Within HSE06, a cadmium substitutional on sodium (5-fold site) in triclinic sodium manganese pyrophosphate (Na2MnP2O7) (#2) (1 in every 8 substituted) is found to have a calculated widest gap near the Fermi level of 2.087 eV, a calculated gap between filled and empty levels of 1.450 eV and a largest spin moment on one atom of 4.470 μB.